DFT results

[HSE] hafnium monosilicide (HfSi) (Cmcm) (remark: doubtful: it includes the strain energy of another functional's geometry): total-energy difference E − E_Pnma = 8.91 meV atom⁻¹
[HISS+SOC] Bi₃SbO₂Se₄ (Cm): calculated band gap = 0.91 eV
[rMS-RPBEl] L10 platinum manganese: net magnetic moment μ = 0.00 μB per atom
[GGA-PBEsol] ZnCd₂Al₂S₆ (P1), at the lattice parameters of ZnCd₂Al₂Se₆: static relative permittivity = 9.9
[GGA-PBEsol] tetragonal platinous oxide: Voigt–Reuss–Hill shear modulus = 40.25 GPa, isotropic Young's modulus in the Voigt–Reuss–Hill (VRH) scheme = 113.6 GPa, elastic stiffness constant C11 = 269.6 GPa, elastic stiffness constant C12 = 147.2 GPa, elastic stiffness constant C13 = 198.0 GPa, elastic stiffness constant C33 = 355.6 GPa
[LDA] Mo₂RhPt (Pmmm) (remark: doubtful: it includes the strain energy of another functional's geometry): ΔH_f = -0.27 eV per atom
[GGA-PBEsol] Mn6N (P-31m), +0.8% biaxial strain in the (0001) plane: lowest ω_opt(Γ) (< 0 if imaginary) = 186.7 1/cm
[vdW-DF3-opt2] AgSc₂AsSe₂ (I4̄m2), uniaxially strained by +3% along [100]: strain energy per atom = 1.679 meV atom⁻¹, uniaxial stress σ (positive in tension) = 0.629 GPa
[r²SCAN] RbAuC₂ (P4/mmm), uniaxially strained by -1.5% along [001]: lowest ω_opt(Γ) (< 0 if imaginary) = 30.95 1/cm, relative permittivity ε_r (electronic contribution, averaged over directions) = 3.908, directionally averaged long-wavelength refractive index = 1.977, extraordinary minus ordinary refractive index = 0.906
[mBEEF] Mg6InAl (P4/mmm) (remark: doubtful: the k-mesh, or the interpolation on it, may be too coarse): density of electronic states g(E) within roughly 0.2 eV on either side of the Fermi level = 0.373 states/eV per atom
[r²SCAN] BaSr₄Mg (P4/mmm): atomic volume = 51.8 A^3/atom
[LDA] Co3Ga2Ge (Cmmm), +1.2% shear strain between [100] and [001]: net magnetic moment μ = 0.25 μB per atom